* H-covered Ge(001)-2×1, reaction H* + H* → H2(g) (recombinative desorption; both atoms leave one Ge atom) with both atoms from the first of two neighbouring top atoms that aren't dimerised (GeH-H and GeH-H), 2.56 nm² cell: RPBE//r²SCAN+rVV10 (remark: not checked against measurements) reaction energy (to the separated products) 0.43 eV, reaction energy (to the adsorbed products, before desorption) 0.80 eV
* reaction Ru(tmm)(CO)3* + O* → Ru(tmm)(CO)2* + CO2* on Ru(0001) precovered with 5.0 O per nm², 1.59 nm² cell, tmm: trimethylenemethane: rev-vdW-DF2 (remark: this method missed its lab check on clean surfaces' barriers; the clean surface's cell may differ in width; the clean surface's value is doubtful) energy of the transition state less that on the clean surface, both relative to the gas 1.20 eV
* clean (2×2) adatom-reconstructed Si(111) surface, with rest atoms, after uptake of 1.3 H atoms/nm², A = 1.53 nm² per surface cell: r²SCAN+rVV10 mean Bader charge before the modification (surface Si bonded to 1 H of the added atoms) 0.35 e, mean Bader charge after the modification (surface Si bonded to 1 H of the added atoms) 0.77 e, mean length of the intact back bonds to Si before the modification (surface Si bonded to 1 H of the added atoms) 2.354 Å, mean length of the intact back bonds to Si after the modification (surface Si bonded to 1 H of the added atoms) 2.335 Å
* calcium- and titanium-codoped wurtzite GaN, with 12.5% and 12.5% of cation sites occupied, respectively, zero pressure, single Ga36Ca6Ti6N48 SQS realization, lowest switching path found with all atoms free to move independently, 48 f.u.: r²SCAN (remark: not checked against measurements) switching barrier 75.4 meV per formula unit
* a-InGaO (In:Ga = 3:1), H atom (neighbours In at 1.82 Å (which has 5 O), In at 1.86 Å (4 O); nearest O at 2.49 and 2.58 Å) at interstitial H (charge -1; as H on metal; nearest metals In at 1.8 Å, In at 1.9 Å, Ga at 3.1 Å, In at 3.2 Å and In at 3.4 Å): r²SCAN (remark: such values missed their lab check, which had only other elements; a learned potential made the glass; usually not the lowest form at this charge; includes a lasting rearrangement of the glass) quadrupole coupling C_Q of ²H 0.080 MHz, field-gradient asymmetry η 0.12
* tungsten incorporated on the aluminum sublattice at the Σ5 (310) symmetric tilt grain boundary about [001] in CsCl-type RuAl, areal solute density 1.18 atoms/nm²: r²SCAN (remark: not checked against measurements; the solute's site lies off the boundary plane) segregation energy from the same sort of site in bulk RuAl (negative if bound) (most stable site) 0.47 eV
* 4H-SiC (P63mc), Mg-on-Si substitution adjacent to a C interstitial, 4H polytype, charge -2, Cs symmetry, local vibrational mode: the highest of 3, mainly a stretch of C-C: HSE06 at r²SCAN's lattice harmonic wavenumber 1649 cm-1
* monoclinic HfO2, interstitial Cu, ground-state configuration along the migration path: HSE06 (remark: a rival form or path lies close; the supercell may bias an open shell's anisotropy; not checked against measurements) lowest principal value of the elastic dipole (positive if it expands the crystal) (charge +2, Fermi level at the valence band top) 2.1 eV, middle principal value of the elastic dipole (positive if it expands the crystal) (charge +2, Fermi level at the valence band top) 9.9 eV, highest principal value of the elastic dipole (positive if it expands the crystal) (charge +2, Fermi level at the valence band top) 14.6 eV